| formula | symmetry | case | method | remark | result |
|---|---|---|---|---|---|
| hydroxylated rutile SnO2(110), with 4.7 terminal OH and 4.7 bridging OH per nm² | - | reaction O-GaCl2* + H2O → O-GaCl(OH)* + HCl (co-reactant's ligand exchange; following O-H* + GaCl3 → O-GaCl2* + HCl; the grafted Ga is bonded to one O and one OH of the surface), 1.29 nm² cell | transition-state theory on r²SCAN+rVV10 | this method missed its lab check on barriers; sensitive to the slab's thickness; the products lie above the transition state | log10(k/s⁻¹) from the adsorbed state at 300 °C 5.7; log10(k/s⁻¹) from the adsorbed state at 400 °C 6.8 |
| one CO molecule on free-standing graphene with a six-atom pore (one ring) | - | dissociated and chemisorbed | r²SCAN+rVV10 | one such state, which may not be the lowest | maximum atomic displacement Δr_max within the membrane 0.31 angstrom |
| amorphous In-Ga-Zn-O (In:Ga:Zn = 5:1:3) | - | O atom (bonded to 2 In and 1 Ga; 3.74 Å from the defect) at interstitial H (charge +1; as a hydroxyl; nearest metals Ga at 2.3 Å, In at 2.5 Å, Ga at 2.8 Å, In at 2.9 Å and Zn at 3.0 Å) | HSE06 on r²SCAN geometries | such values missed their lab check; a learned potential made the glass; includes a lasting rearrangement of the glass; the sign means little, as η is near 1 | oxygen-17 quadrupolar coupling C_Q 4.20 MHz |
| TiSi | Pnma | Mg migration by the interstitial mechanism, axes b < c < a | r2SCAN meta-GGA | - | Q_B(Mg, TS) from Bader charge analysis 1.42 e; magnetic moment of Mg at the transition state 0 Bohr magnetons; defect relaxation volume in the saddle-point configuration 24.0 Å3; minimum Mg-Ti distance at the transition state 2.20 angstrom; minimum Mg-Si distance at the transition state 2.28 angstrom |